Simulation summary

Compound, Space group, Case, Method, Remark, Formation energy [eV]
MoIr6Rh, "P-6m2, #187", "neutral B interstitial, 24-atom supercell, referenced to the pure elements", PET-OMat-S (machine-learned potential), -, 1.3
Sr2PdIn2Sn4, "I4/mmm, #139", "neutral antisite In on the Sn sublattice, 36-atom supercell, referenced to the pure elements", r2SCAN+rVV10, -, -0.2
MgFe2, "P6_3/mmc, #194", "neutral Mg vacancy, 36-atom simulation cell, Mg-rich chemical potentials", PBEsol, -, 2.8
NbAu2Zn3, P4/mmm, "neutral N interstitial, 24-atom cell, from the pure elements", HSE06, doubtful: it includes the strain energy of another functional's geometry, -0.5
VNi14Ga, P4/mmm, "neutral Ni vacancy (site 3 of 5), 32-atom cell, from the pure elements", PBEsol, -, 1.9
ordered K0.5Li0.5CuCl2, "I222, #23", "neutral Cl vacancy, 32-atom supercell, referenced to the pure elements", PBEsol, -, 3.9
CaPd2GeSi, "P4/nmm, #129", "neutral Si vacancy, 40-atom supercell, referenced to the pure elements", SevenNet-0 (machine-learned potential), -, 1.9
Sc2Ru12P7, P-6, "neutral Sc vacancy (15-fold site), 42-atom cell, from the pure elements", PET-MAD-S 1.6 (machine-learned potential), -, 4.9
Zr3TaS8, "R-3m, #166", "neutral native S interstitial, 24-atom supercell, referenced to the pure elements", HSE06+D3(BJ), doubtful: it includes the strain energy of another functional's geometry, 0.7
SnGeTe3, "P-31m, #162", "neutral Sn vacancy, 30-atom supercell, referenced to the pure elements", HSE06, doubtful: it includes the strain energy of another functional's geometry, 1.6
LaCu3Ga4, "P4/mmm, #123", "neutral antisite Ga on the Cu sublattice (8-fold site), 32-atom supercell, referenced to the pure elements", r²SCAN, doubtful, 0.5
Ti3CrC4, "R-3m, #166", "neutral C vacancy (next to 3 Cr and 3 Ti), 32-atom supercell, referenced to the pure elements", r2SCAN+rVV10, doubtful: it includes the strain energy of another functional's geometry, 0.4
Sr2Pt3PdAl4, "P-4m2, #115", "neutral Sr vacancy, 30-atom supercell, referenced to the pure elements", r²SCAN, -, 3.2
HfOsP, "P31m, #157", "neutral Os vacancy, 27-atom supercell, referenced to the pure elements", MS2, doubtful: it includes the strain energy of another functional's geometry, 0.8
Hf4GaSnN2, "P-6m2, #187", "neutral antisite Hf on the Ga sublattice, 32-atom supercell, referenced to the pure elements", MACE-MPA-0 (machine-learned potential), -, 1.2
ordered Mg0.25Cd0.25Zn0.5O, "Pmm2, #25", "neutral Mg vacancy, 32-atom supercell, referenced to the pure elements", r²SCAN, -, 8.8
Mg3Pd2Ag3, "P-62m, #189", "neutral H interstitial, 24-atom supercell, referenced to the pure elements", PBEsol, -, 0.0
Ti2TaW2N5, P3m1, "neutral Ta-on-W antisite (site 2 of 2), 40-atom cell, from the pure elements", r2SCAN+SOC, doubtful: it includes the strain energy of another functional's geometry, -2.4
LiBa5Nb4O15, "R-3m, #166", "neutral Ba vacancy (site 1 of 3), 25-atom supercell, referenced to the pure elements", PBEsol, -, 6.6
copper selenophosphate, "P-43m, #215", "neutral antisite Se on the P sublattice, 32-atom supercell, referenced to the pure elements", HSE06, doubtful: it includes the strain energy of another functional's geometry, 1.5
RbGeO6I, "P312, #149", "neutral O vacancy, 27-atom supercell, referenced to the pure elements", HSE06, doubtful: it includes the strain energy of another functional's geometry, 1.4
Ba3MgLa3Se8, "R-3m, #166", "neutral Se vacancy (6-fold site), 30-atom supercell, referenced to the pure elements", HSE06, doubtful: it includes the strain energy of another functional's geometry, 5.1
Ba3PtAs4, "Immm, #71", "neutral He interstitial, 40-atom supercell, referenced to the pure elements", HSE06, doubtful: it includes the strain energy of another functional's geometry, 0.3
Ti6ZnBi, "Pm-3, #200", "neutral antisite Zn on the Bi sublattice, 32-atom supercell, referenced to the pure elements", HSE06, doubtful: it includes the strain energy of another functional's geometry, 0.2
ZrNbRh6, "P6_3/mmc, #194", "neutral Nb vacancy, 48-atom supercell, referenced to the pure elements", HSE06, doubtful: it includes the strain energy of another functional's geometry, 6.1
ScRh3C, Pm-3m, "neutral O interstitial, 35-atom cell, from the pure elements", HSE06, doubtful: it includes the strain energy of another functional's geometry, -0.6
ordered PtS0.25Se1.25Te0.5, "Pm, #6", "neutral antisite S on the Pt sublattice (next to 4 Se and 2 Te), 24-atom supercell, referenced to the pure elements", MACE-MPA-0 (machine-learned potential), doubtful: it includes the strain energy of another functional's geometry, 2.2
Fe2NiGa, P4/mmm, "neutral Ga-on-Fe antisite, 32-atom cell, from the pure elements", MACE-MPA-0 (machine-learned potential), -, 0.0
WNi2, P6/mmm, "neutral C interstitial, 36-atom cell, Ni-rich", r2SCAN+rVV10, -, 0.4
ordered W0.25Mo0.75Fe2, "P3m1, #156", "neutral Fe vacancy (site 1 of 4), 36-atom supercell, referenced to the pure elements", r²SCAN, -, 1.7
La2IrAgZn, "P-1, #2", "neutral antisite Zn on the La sublattice (3-fold site), 30-atom supercell, referenced to the pure elements", r²SCAN, -, 1.5
Ga3Al3PAs5, "P1, #1", "neutral As vacancy (site 1 of 5), 24-atom supercell, referenced to the pure elements", MS2, doubtful: it includes the strain energy of another functional's geometry, 3.6